Computed values

With AM05, we obtain for Fe₃Co₂NiGe₃ (Amm2) an average DOS within approximately ±0.4 eV of the Fermi level of 0.995 states/eV per atom, a spin polarisation in the vicinity of the Fermi level of -68.31 % and a maximum site-projected spin moment of 2.411 Bohr magnetons.
With LDA, we obtain for neutral antisite scandium on the thallium sublattice (ScTl) in Na₂ScTlCl₆ (R3) (40-atom supercell, referenced to the pure elements) a ΔEf of -0.2 eV.